When TaMoN2 (P-3m1) is calculated with DFT (PBEsol), the average DOS within approximately ±0.2 eV of the Fermi level is 0.398 states/eV per atom and the mean magnitude of the group velocity on the Fermi surface is 6.090 10⁵ m/s. When In4S3Te3 (C2/m) is calculated with r2SCAN+D3(BJ), the average DOS within approximately ±0.2 eV of the Fermi level is 0.110 states/eV per atom.